DFT results

At the r2SCAN on r2SCAN+rVV10 geometries level, a surface N atom (bonded to Si, and to S of the adsorbate; 1.1 Å above the adsorbate-free surface's top heavy atom; one of 2 alike) beside reacted SF6 (split into F2S (on N) and 4 × F (on Si)) on bare β-Si3N4(0001) (coverage 0.67 per nm²) (remark: the surface is metastable, as it has a lower form; other products may be lower) shows a ground-state Bader charge of N of -1.85 e, a Bader charge on core-ionised N, counting the hole's positive charge of -1.43 e and a difference between the highest and lowest initial-state N 1s shifts of like atoms of 0.16 eV.

At the r2SCAN on r2SCAN+rVV10 geometries level, an N atom (in a molecule with no bond to the surface; bonded to 2 H and Si; accepting an H bond from O, donating an H bond to O) of intact adsorbed SiMe3(NH2) on α-cristobalite SiO$_2$(101) slab with single (Q3) silanols at a coverage of 4.9 nm⁻² (surface coverage 0.61 nm⁻²) shows a ground-state Bader charge of N of -1.58 e, a Bader charge on core-ionised N, counting the hole's positive charge of -1.37 e and a core-hole-induced increase in the adsorbate's Bader electron count (overestimates CT) of 0.13.